Computed values

trigonal Ca3 Ga3 Ge2 O14 Sb1 (P321)
functional: DFT (r2SCAN)
volume: 12.7 Å³/atom

orthorhombic Hf1 O8 Ru2 Ti1 (Cmmm)
functional: DFT (r2SCAN)
lowest optical phonon at the zone centre (negative if imaginary): 97.14 cm⁻¹